Calculated properties

the cobalt indium tin antimonide Co₆In₂SnSb (space group P-6m2) was studied in PET-OMat-S (machine-learned potential), where its heat of formation equals 0.15 eV per atom.

Within DFT (PBEsol), Zr₂V₄TaMoGe₄ (space group I4mm) is found to have a heat of formation of -0.52 eV per atom.

Within DFT-LDA, MnPt₅ intermetallic (space group Cmmm) (remark: doubtful: it includes the strain energy of another functional's geometry) is found to have a heat of formation of -0.14 eV per atom.

Within SOGGA11, YSc2InN4 (space group Cm) is found to have a heat of formation of -1.20 eV per atom.